DFT-HSE06 predicts that the (001) facet of triclinic CsInBr3 in P-1, No. 2 (film thickness 8.7 Å) has a calculated band gap of 3.8 eV.
MACE-MPA-0 (machine-learned potential) gives tetragonal Ti2MoCr3 in P4/mmm, No. 123 a modulus of rigidity (Hill average) of 51.53 GPa, an E_VRH of 141.1 GPa, an elastic stiffness constant C11 of 328.4 GPa, an elastic stiffness constant C12 of 123.4 GPa, an elastic stiffness constant C13 of 108.0 GPa and an elastic stiffness constant C33 of 289.9 GPa.